Simulation summary

When dissociation of adsorbed Al(CH3)2F into adsorbed Al(CH3)2 and an adsorbed F atom on Al-terminated γ-TiAl(110) is calculated with harmonic transition-state theory on r2SCAN+rVV10//rev-vdW-DF2 (remark: the same calculation in rev-vdW-DF2 missed its lab check on barriers; the slab's lower magnetic state isn't used), the log10 of the forward rate constant in s⁻¹ (200 °C) is 6.3, the log10 of the forward rate constant in s⁻¹ (300 °C) is 7.5, the log10 of the forward rate constant in s⁻¹ (400 °C) is 8.3, the log10 of the backward rate constant in s⁻¹ (300 °C, per site at unit coverages) is 12.5 and the log10 of the reaction probability per collision from the gas (300 °C) is 0.0.
When Al diffusion along the coincidence interface of Cu(111) with β-Si3N4(0001) (matched at 9:1 surface cells, rotated by 0°, Si3N4 strained by -0.3% and -0.3%) is calculated with DFT (r2SCAN) (remark: this method missed its lab check; an idealized interface), the activation energy including any defect formation (along [-101]) is 1.83 eV, the activation energy including any defect formation (along [1-21]) is 1.83 eV, the activation energy in the easiest direction minus the bulk's is -0.06 eV and the activation energy in the easiest direction minus the bulk's, plus the segregation energy is -0.33 eV.
When a wurtzite AlN (11-20) slab model (space group P63mc, 10 cation layers, no substrate) (with 1 NH3 taken up on each face per 27 Å² cell) is calculated with r2SCAN+rVV10 (remark: not checked against measurements), the mean cation Bader charge in cation layer 1 (counted from the surface, mean of both faces) is 2.38 e, the mean cation Bader charge in cation layer 2 (counted from the surface, mean of both faces) is 2.42 e, the mean cation Bader charge in cation layer 3 (counted from the surface, mean of both faces) is 2.41 e, the mean cation Bader charge in cation layer 4 (counted from the surface, mean of both faces) is 2.42 e and the mean cation Bader charge in cation layer 5 (counted from the surface, mean of both faces) is 2.42 e.
We ran B2GP-PLYP-D3(BJ)//ωB97X-D3(BJ) on gaseous IrI(CO) (name: carbonyliodoiridium) (remark: not checked against measurements; a ground state's spin is unsure; probably a little low, as the bonds to iodine come out too short) and found that its vertical electron affinity is 3.31 eV.
When the model's 10 O atoms bonded to two In and one Hf in the amorphous HfO2 in a stack of HfO2/In-terminated InAs(001) is calculated with PBEsol on HSE06 geometries (remark: atoms' shifts narrowly missed their lab check; one small model of the interface), the mean initial-state O 1s binding-energy shift (relative to the mean line inside the amorphous HfO2) is -0.03 eV, the lowest initial-state O 1s binding-energy shift (relative to the mean line inside the amorphous HfO2) is -0.39 eV and the highest initial-state O 1s binding-energy shift (relative to the mean line inside the amorphous HfO2) is 0.31 eV.
When an O atom (bonded to C, and to 2 Mo of the surface; O-C 1.29 Å, O-surface Mo 2.20 to 2.21 Å) of intact adsorbed Mo(CO)6 on Mo(110), with half a layer of O in threefold hollows (2×1) (coverage 0.89 per nm²) is calculated with r2SCAN ΔSCF on r2SCAN+rVV10 geometries (remark: its lab check passed, but had no case like this; at best metastable, as a reacted form is lower), the core-level O 1s binding energy (from the Fermi level, calibrated to one measured line) is 531.63 eV.
We ran transition-state theory on rev-vdW-DF2//r2SCAN+rVV10 on MoO2Cl2 adsorbed on a full inhibitor layer of (dimethylamino)trimethylsilane (bound by SiMe3(NMe2) + H* → SiC3H9* + C2H7N; 2.7 per nm²), less one molecule per cell, on model native oxide of W: a-WO3, 4.1 OH nm⁻² (1.46 nm² cell, gas at 10 Pa) (remark: not checked against measurements; one patch of a glass that a learned potential made; with estimated vibrations) and found that its log10 of the equilibrium fractional coverage by the intact molecule, ignoring reactions (400 °C) is -9.5.
When the reaction N-H* + SiMe3(NMe2) → N-SiMe3* + HNMe2 (SiMe3(NMe2) = (dimethylamino)trimethylsilane) on amorphous Si2N2O with surface coverages of 1.7 nm⁻² for NH2, 3.4 nm⁻² for OH and 3.4 nm⁻² for NH (1.18 nm² cell, gas at 10 Pa) is calculated with transition-state theory on r2SCAN+rVV10 (remark: this method missed its lab check on sticking probabilities; its edge-sharing tetrahedra may be unusually reactive; one patch of a glass that a learned potential made; the slab has a lower form; with estimated vibrations), the log10 of the prefactor of the reaction from the adsorbed state in s⁻¹ (250 °C) is 11.4 and the log10 of the rate constant of the reaction from the adsorbed state in s⁻¹ (250 °C) is -0.6.
When one impact of a neutral 15 eV He atom on bare W(100) surface (incident along the normal, on a line that passes 1.27 Å from W at the top and 1.01 Å from W 1.5 Å below the top, slab at 0 K, depths below the host's highest atom, negative above it) is calculated with r2SCAN molecular dynamics (remark: one trajectory, not a mean), the gain in potential energy (at 17.3 fs) is 13.43 eV, the gain in potential energy (at 23.8 fs) is 2.30 eV, the gain in potential energy (at 29.1 fs) is 0.53 eV, the gain in potential energy (at 31.6 fs) is 0.34 eV, the gain in potential energy (at 36.7 fs) is 0.37 eV and the gain in potential energy (at 81.7 fs) is 0.84 eV.
When Zn-site Ca in ZnInGaO4 (R3m, #160) (ordered model, neutral, 1e20 defects/cm³, averaged over directions) is calculated with PBEsol (partly with r2SCAN force constants) + T-matrix and Boltzmann transport (remark: the same calculation in r2SCAN missed its lab check; the real, disordered material conducts heat much less well; probably a little high, from the phonon mesh), the reduction of the lattice thermal conductivity at 300 K is 9.1 % and the added thermal resistivity at 300 K is 4.3 m K/kW.
When Zr-site Ca in tetragonal ZrO2 (in the growth that favours it most, with chemical potentials relative to the elements of -5.7 eV for Ca and -8.96 eV for Zr) is calculated with r2SCAN with HSE06 band edges (remark: not checked against measurements), the formation energy with Fermi level at valence band top (charge 0) is 3.08 eV, the formation energy with Fermi level at valence band top (charge -2) is 5.67 eV and the formation energy with Fermi level in mid gap is -0.03 eV.
When B-site C in c-BN (charge 0, spin 1/2, about C3v symmetry, nucleus: N with 4 B at 1.55 to 1.57 Å, 2.95 Å from the atom with the most spin, mean of 3 alike) is calculated with DD-PBE0 on HSE06 geometries (remark: this charge is never the stable one), the isotropic ¹⁴N hyperfine coupling a is 3.03 MHz, the axial ¹⁴N hyperfine coupling b (A∥ = a + 2b) is 0.15 MHz, the quadrupole coupling eQVzz/h of ¹⁴N is 0.08 MHz and the net spin on the atom (in its Voronoi cell) is 0.001 electrons.